DFT results

According to PET-OMat-S (machine-learned potential), Mg4Cu4S5Se3 (space group R3m, no. 160) (remark: without LO-TO splitting) has a highest optical phonon frequency at Γ of 367 cm⁻¹. At the DFT-PBEsol level, TaSbO5 (space group Amm2) shows a theoretical bandgap of 1.21 eV. According to DFT-r2SCAN, TlSe-type In0.5Ga0.5Se (biaxially strained by -0.75% in the (110) plane) has an average volume per atom of 25.9 Å3/atom. According to DFT-r2SCAN, Mo6InS8 (space group R-3) (-2.25% biaxial strain in the (0001) plane) has an average volume per atom of 18.2 Å3/atom. At the DFT-PBEsol level, a two-dimensional structure of ordered W0.5Mo0.5Se3 shows a mean nearest-neighbour (NN) spacing of 2.380 Å, a height difference Δz between the highest and lowest atoms of 7.742 Å, an a-axis lattice constant of 4.778 Å, a b lattice parameter of 4.867 Å and an average Se-site bond length (first coordination sphere) of 2.463 Å. At the DFT-PBE level, ReSb4 (space group P-1, no. 2) (biaxially strained by +1% in the (100) plane) shows a DOS near EF (about ±0.2 eV) of 0.350 states/eV per atom. According to GFN1-xTB (tight binding), Ge2Si5 (space group Cm) has an average volume per atom of 22.6 Å3/atom. At the DFT-PBE level, Al2NP (space group P3m1, no. 156) (biaxially strained by +2% in the (11-20) plane) shows an E_strain of 7.652 meV atom⁻¹ and an average of the two in-plane principal stresses (tension taken as positive) of 4.147 GPa. At the DFT-PBEsol level, Co2InSb (space group C2/m, no. 12) shows a DOS near EF (about ±0.2 eV) of 0.752 states/eV per atom. According to DFT-PBE, CrFe3P2 (space group Pm, no. 6) has a formation energy per atom of -0.50 eV per atom. According to DFT-r2SCAN, Ti2MoN3 (space group P-3m1, no. 164) has a DOS near EF (about ±0.2 eV) of 0.488 states/eV per atom. According to PBE+D3(BJ), Cs2CdPbBr6 (space group Fm-3m) has a hole effective mass (harmonic mean over directions) of 0.557 m_0. At the DFT-PBEsol level, VIr3 (space group Pm-3m, no. 221) (lattice fixed to that of VPt3) shows a DOS near EF (about ±0.2 eV) of 0.601 states/eV per atom, an average electron speed at the Fermi level of 4.420 10⁵ m/s, a Drude plasma energy ħω_p averaged over directions of 5.255 eV and a directionally averaged resistivity–mean free path product of 10.90 10⁻¹⁶ Ω m². According to PBE+U, Mg15Eu6Cd8C (space group Fm-3m, no. 225) has an a-axis lattice constant of 14.54 Å. At the SevenNet-0 (machine-learned potential) level, BiNbO4 (space group Cmmm, no. 65) shows a B0 of 152 GPa. At the DFT-PBE level, Cu5Co3 (space group P-6m2, no. 187) shows a DOS near EF (about ±0.2 eV) of 1.129 states/eV per atom, a spin polarization around the Fermi energy of -72.04 % and a maximum local spin moment of 1.655 Bohr magnetons. According to PET-OMat-S (machine-learned potential), TiAuAg2 (space group P4/mmm, no. 123) has an average volume per atom of 17.7 Å3/atom. At the SevenNet-0 (machine-learned potential) level, In2AlN3 (space group Cmc21, no. 36) (biaxially strained by +0.75% in the (100) plane) shows an average volume per atom of 14.2 Å3/atom. According to SevenNet-0 (machine-learned potential), ordered GaP0.5Sb0.5 (space group Pmm2, no. 25) has an energy per atom referenced to the P-4m2-ordered phase with 33% unlike pairs of 1.009 meV atom⁻¹. At the PET-OMat-S (machine-learned potential) level, M'-YTaO4 (-2% axial strain in the [010] direction) shows an E_strain of 1.780 meV atom⁻¹ and a uniaxial stress (tension positive) of -2.403 GPa. At the DFT-PBEsol level, AgCu3In2 (space group Amm2, no. 38) (biaxially strained by +1.2% in the (001) plane) shows an average volume per atom of 15.8 Å3/atom. According to DFT-r2SCAN, ordered Hf0.5Ti0.5 (space group Cm, no. 8) has a formation energy per atom of 0.04 eV per atom. According to DFT-HSE06, a two-dimensional structure of SnI2 has a CBM depth below vacuum of 3.55 eV. At the MACE-MPA-0 (machine-learned potential) level, Cr2Fe2C (space group P4/mmm, no. 123) (+2% strain along [001], no Poisson relaxation) shows an E_strain of 4.988 meV atom⁻¹ and a uniaxial stress (tension positive) of 7.279 GPa.